* Ge2O3 (space group P21/c): MACE-MPA-0 (machine-learned potential) bulk modulus B_0 97 GPa
* HfTaAlC (space group P-3m1): PET-OMat-S (machine-learned potential) bulk modulus B_0 155 GPa
* Sc2CN (space group R-3m): LDA bulk modulus B_0 196 GPa
* SnSi11 (space group P3m1): SevenNet-l3i5 (machine-learned potential) bulk modulus B_0 78 GPa
* MgZnSn2O6 (space group R3): PBEsol bulk modulus B_0 156 GPa
* Ga2InN3 (space group Immm), on the lattice of Sc2InN3: PBE bulk modulus B_0 106 GPa
* 2H-CuInO2 (space group P63/mmc): LDA bulk modulus B_0 143 GPa
* YSc2AlN4 (space group P2/m): PET-OMAD-S (machine-learned potential) bulk modulus B_0 192 GPa
* rock-salt PbSe: PBE bulk modulus B_0 47 GPa [lab value: bulk modulus = 54.1 GPa (298 K)]
* ordered RbI0.5Br0.5 (space group P4/mmm), on the lattice of Cs2IBr: PBE+D3 bulk modulus B_0 8 GPa
* Li2TaNbO6 (space group R-3): MACE-MPA-0 (machine-learned potential) bulk modulus B_0 141 GPa
* LiPtInGa (space group F-43m): PET-OMAD-S (machine-learned potential) bulk modulus B_0 103 GPa
* Cd2Mn2SeTe3 (space group Cm): SevenNet-0+D3(BJ) (machine-learned potential) bulk modulus B_0 45 GPa
* PbHf2SiO8 (space group Imm2): PET-OMat-S (machine-learned potential) bulk modulus B_0 187 GPa
* BaPbZr2O6 (space group Pmm2): PBEsol bulk modulus B_0 145 GPa
* BaSnNb2O6 (space group P4/mmm): MACE-MPA-0 (machine-learned potential) bulk modulus B_0 175 GPa